DFT results

Crystal  Case  Functional  Remark  Stable charge with the Fermi level at the VBM of amorphous HfO2 [e]  Stable charge with the Fermi level at the CBM of amorphous HfO2 [e]
interstitial hydrogen near the interface between amorphous HfO$_2$ and the underlying amorphous SiO$_2$  on the a-HfO$_2$ side, 4.0 Å from interface 2, bonds: 1 O at charge +1, 3 Hf at charge -1  HISS  one site in one model; shallow levels aren't counted; its depth differs with its charge  1  -1
interstitial hydrogen near the interface between amorphous HfO$_2$ and the underlying amorphous Al$_2$O$_3$  on the a-Al$_2$O$_3$ side, 4.6 Å from interface 2, bonds: 1 O at charge +1, 2 Al at charge -1  HISS  one site in one model; shallow levels aren't counted  1  -1